First-principles data

compound, symmetry, case, method, remark, result, experimental value
α-GeTe, -, -, HSE06, -, theoretical band gap 0.75 eV, "optical gap = 0.8 eV (crystalline, approximate absorption edge, probably Burstein-shifted above the true gap)"
monoclinic K6Fe2Ge5As7, Cm, -, r2SCAN, -, density 3.93 g/cm³; energy above competing phases 57 meV/atom; cohesive energy 3.06 eV/atom, -
K2NiF5, P4/mmm, -, r2SCAN, -, energy of formation -2.61 eV per atom, -
Na6Ru3O10, P1, -, r2SCAN, -, energy of formation -1.51 eV per atom, -
orthorhombic Ba2AsF, Fdd2, -, r²SCAN+rVV10, -, density 4.81 g/cm³; cohesive energy 4.38 eV/atom, -
monoclinic Rb4CO2(C2O4)2, P2/m, "gap: HSE06, wavelength: 589, thickness: 500", "an independent-particle absorption spectrum (r²SCAN, shifted to HSE06's gap)", -, Abbe number 56.0, -
MnCrAsO6, P-421m, -, PBE+U, -, volume 9.9 Å³ per atom, -
rhombohedral Cu3BO3, R-3c, -, r2SCAN, -, bulk modulus 92 GPa, -
orthorhombic Ca2SiSe4, Pnma, -, r2SCAN, -, volume 28.4 Å³ per atom, -
BeO, Cmc21, -, r2SCAN, -, density 3.00 g/cm³; energy above competing phases 10 meV/atom; cohesive energy 6.29 eV/atom, "BeO (P63mc): cohesive energy = 1183.1 kJ/mol (298 K, enthalpy of atomisation at 298.15 K); BeO (alpha, hexagonal, P63mc): density = 3 g/cm³"
orthorhombic SrSiH2, Pnma, -, r2SCAN, -, energy of formation -0.44 eV per atom, -
CsAuCl3, P4/mbm, no spin, r²SCAN+rVV10, -, density 4.34 g/cm³; cohesive energy 2.94 eV/atom, -
AuO2, P2/m, -, r2SCAN, -, energy of formation 0.10 eV per atom, -
rhombohedral Rb3In2CrO6, R-3m, -, r2SCAN, the magnetic order is undecided, largest atomic moment 2.58 μB; magnetisation 0.20 T; lead of parallel spins over the best other order 0.0 meV per magnetic atom, -
orthorhombic K2HgPb, Cmcm, -, r2SCAN, -, theoretical least direct gap 0.28 eV, -
orthorhombic EuB2O3F2, Pnc2, -, "r²SCAN+U, with Eu²⁺ and U = 5 eV", -, position of the lowest empty 4f level by r2SCAN+U 13.4 eV; position of the highest filled 4f level by r2SCAN+U 2.6 eV, -